{"formula": "amorphous HfO2 with 6.7 OH per 100 Å² of surface", "case": "tricarbonyl(trimethylenemethane)ruthenium adsorbed on a full inhibitor layer of aniline (bound by aniline + OH* → C6H6N* + H2O; 4.2 per nm²), less one molecule per cell,, 1.19 nm² of surface per supercell", "xc": "optB88-vdW//r2SCAN+rVV10", "remark": "not checked against measurements; one patch of a glass that a learned potential made", "molecular adsorption energy, E(surface + molecule) − E(surface) − E(molecule) [eV]": -0.70}
{"formula": "C6H6 adsorbed on the Ir (111) facet", "xc": "rev-vdW-DF2", "remark": "this method missed its lab check", "E_ads (negative if bound) [eV]": -2.29, "formation energy referenced to gas-phase CH4 and H2 [eV]": 4.07}
{"formula": "amorphous InGaZnO4 of low density (5.24 g/cm³)", "case": "In atom (neighbours O at 2.04, 2.17, 2.20 and 2.42 Å; H at 1.79 Å; nearest metal Zn at 3.03 Å; 1.79 Å from the defect) at interstitial H (charge -1; as H on metal; nearest metals In at 1.8 Å, In at 2.8 Å, Ga at 3.0 Å, Zn at 3.2 Å and In at 3.3 Å)", "xc": "LAK ΔSCF on r2SCAN geometries", "remark": "not checked against measurements; a learned potential made the glass; usually not the lowest form at this charge; includes a lasting rearrangement of the glass; without the cell's charged background, about 0.2 eV higher per unit of positive charge", "EB(In 3d) − ⟨EB(In 3d, defect-free film)⟩ [eV]": -0.33}
{"formula": "diamond-cubic Ge", "sg": "Fd-3m", "case": "Ru on Ge's site, in its lowest form at each charge", "xc": "HSE", "change in defect formation energy at -1.5% volumetric strain under hydrostatic deformation, charge state 0 [meV]": -32, "change in defect formation energy at +1.5% volumetric strain under hydrostatic deformation, charge state 0 [meV]": 32, "ΔEf at -2% biaxial strain in the (001) plane, lowest-energy defect orientation, q = 0 [meV]": -69, "ΔEf at +2% biaxial strain in the (001) plane, lowest-energy defect orientation, q = 0 [meV]": 45, "ΔE_form (-1% strain, uniaxial stress ∥ [110], q = 0, most stable orientation) [meV]": -15, "ΔE_form (+1% strain, uniaxial stress ∥ [110], q = 0, most stable orientation) [meV]": 12}
{"formula": "t-Hf0.5Zr0.5O2 (space group P42/nmc) with 6.25% W on the cation sublattice and 3.12% compensating cation vacancies per cation site", "case": "unstressed, disorder represented by a single Zr15Hf14W2O64 quasirandom cell", "xc": "r²SCAN", "remark": "the same calculation in r2SCAN+rVV10 missed its lab check; the tetragonal cell is distorted, and is tetragonal only on average", "mean static relative permittivity at constant strain": 44.9, "lowest principal static dielectric constant at constant strain": 24.8, "intermediate principal static dielectric constant at constant strain": 38.8, "ε_max^S (static, largest principal value)": 71.1}
{"formula": "Li7Sn2", "sg": "Cmmm, no. 65", "case": "after r2SCAN structural relaxation, unit cell with c < a < b", "xc": "r2SCAN with spin–orbit coupling", "ballistic-limit conductance per cross-sectional area, current crossing the (001) plane [×10¹⁵ S/m²]": 0.207, "ballistic-limit conductance per cross-sectional area, current crossing the (100) plane [×10¹⁵ S/m²]": 0.140, "ballistic-limit conductance per cross-sectional area, current crossing the (010) plane [×10¹⁵ S/m²]": 0.0737, "ballistic-limit conductance per cross-sectional area, current crossing the (110) plane [×10¹⁵ S/m²]": 0.123, "ballistic-limit conductance per cross-sectional area, current crossing the (101) plane [×10¹⁵ S/m²]": 0.203, "ballistic-limit conductance per cross-sectional area, current crossing the (011) plane [×10¹⁵ S/m²]": 0.202}
{"formula": "Si(111), with one H on each top Si atom", "case": "etch step (*Si)2SiF2 + HF(g) + H2O(g) → (*Si)SiF3 + *SiH + H2O(g) (HF breaking the Si-Si back bond, with H2O as the proton's relay; once the site has reacted with 1 HF), 1.15 nm² cell", "xc": "ωB97M-V//r2SCAN+rVV10", "remark": "r2SCAN+rVV10 missed its lab check on barriers; a lower path may exist", "E(TS) − E(adsorbed state) [eV]": 1.61, "apparent activation barrier relative to the separated reactants [eV]": 0.91, "barrier for the reverse step, starting from the adsorbed products [eV]": 2.44}
{"formula": "Dy2O3", "sg": "Ia-3", "case": "interstitial Mo, with the pure elements as reservoirs", "xc": "HSE", "remark": "a lower state may be missing; an unsure finite-size correction; a hybrid suits this metal reservoir poorly; the guest's 4f shell is frozen; not checked against measurements", "defect formation energy at the valence band maximum (q = +6) [eV]": -8.07}